DFT results

According to HSE06, PuHBr4 (P-1) has a calculated least direct gap of 3.06 eV. According to r²SCAN, YCoCuGe2 (#119) has a shear modulus of 68.5 GPa, a Young's modulus of 171 GPa, a Poisson ratio of 0.25, a density of 7.22 g/cm³, a hydrostatic bulk modulus of 114 GPa and a universal anisotropy index of 0.11.